Simulation summary

formula, space group, system, method, remark, result
beta-Si3N4, -, "Os_Si defect, μ_tot(q = -2) = 0 μB, μ_tot(q = -3) = 1 μB", HSE06, one charge is never the lowest (negative U); the spin is unsure; such energies were too low in their lab check, "vertical emission energy for radiative electron capture at charge state -2 0.75 eV; vertical optical transition energy for electron ionization at q = -3 2.89 eV; photon energy of vertical emission on hole capture at charge -3, if radiative 2.87 eV; vertical photoionization energy for hole emission from charge state -2 5.02 eV"
m-HfO2, -, "Bi_Hf defect, μ_tot(q = +1) = 0 μB, μ_tot(q = 0) = 1 μB", HSE06, one charge is never the lowest (negative U); the host also self-traps holes; such energies were too low in their lab check, "photon energy of vertical emission on hole capture at charge 0, if radiative 1.08 eV; vertical photoionization energy for hole emission from charge state +1 3.29 eV"
4H-SiC, #186, "Pt_Si defect, Si(h) site, total magnetization 3 μ_B (q = -1) and 2 μ_B (q = -2)", HSE06, such energies were too low in their lab check, "vertical emission energy for radiative electron capture at charge state -1 0.23 eV; vertical optical transition energy for electron ionization at q = -2 0.74 eV; photon energy of vertical emission on hole capture at charge -2, if radiative 2.40 eV; vertical photoionization energy for hole emission from charge state -1 2.91 eV"
quartz (SiO2), #154, "As_Si defect, μ_tot(q = +1) = 0 μB, μ_tot(q = 0) = 1 μB", DD-r2SCAN, one charge is never the lowest (negative U); such values missed their lab check, "vertical emission energy for radiative electron capture at charge state +1 1.40 eV; vertical optical transition energy for electron ionization at q = 0 7.51 eV; photon energy of vertical emission on hole capture at charge 0, if radiative 3.07 eV; vertical photoionization energy for hole emission from charge state +1 9.18 eV"
beta-Ga2O3, C2/m, "Te on O's site, on the O site with 3 Ga neighbours at a mean 1.91 Å, net spin 1 μB at charge +5 and 0 μB at charge +4", HISS, it has rearranged away from the named sites; one charge is never the lowest (negative U); the same atoms are lower as another defect; an unsure charge correction; such values missed their lab check, vertical emission energy for radiative electron capture at charge state +5 2.37 eV; vertical optical transition energy for electron ionization at q = +4 5.37 eV
monoclinic ZrO2, P21/c, "Rh on Zr's site, net spin 0 μB at charge -1 and 1 μB at charge -2", r²SCAN, one charge is never the lowest (negative U); the host also self-traps holes; such energies were too low in their lab check, "photon energy of vertical emission on hole capture at charge -2, if radiative 2.05 eV"
Si, -, "Zn_Si–C_Si complex, μ_tot(q = -1) = 1 μB, μ_tot(q = -2) = 0 μB", DD-r2SCAN, such values missed their lab check, "vertical emission energy for radiative electron capture at charge state -1 0.33 eV; vertical optical transition energy for electron ionization at q = -2 0.62 eV; photon energy of vertical emission on hole capture at charge -2, if radiative 0.53 eV; vertical photoionization energy for hole emission from charge state -1 0.82 eV"
GaN, -, "N_Ga defect, μ_tot(q = +1) = 1 μB, μ_tot(q = 0) = 0 μB", r²SCAN, such energies were too low in their lab check, "vertical emission energy for radiative electron capture at charge state +1 0.42 eV; vertical optical transition energy for electron ionization at q = 0 1.61 eV; photon energy of vertical emission on hole capture at charge 0, if radiative 0.75 eV; vertical photoionization energy for hole emission from charge state +1 1.95 eV"